Simulation summary

Langmuir–Hinshelwood step cyclo[C(CHC)CHCCHCHCH](a) + O(a) → cyclo[C(CHC)CCCHCHCH](a) + OH(a) over Ru(10-11) by optB88-vdW//rev-vdW-DF2 (remark: the same calculation in rev-vdW-DF2 missed its lab check; the barrier may be too low, as DFT didn't follow the whole path) -> barrier height from the separately adsorbed reactants 1.68 eV